According to GGA-PBEsol, Mn randomly substituted for Mo in molybdenum (Mo) (space group Im-3m) (3.0 for every 100 sites of the host lattice, starting from ferromagnetic order) has a typical Mn–Mn NN distance of 5.29 Å, a typical separation of Mn from its nearest Mo neighbour of 2.68 Å and a typical Mo–Mo NN distance of 2.69 Å.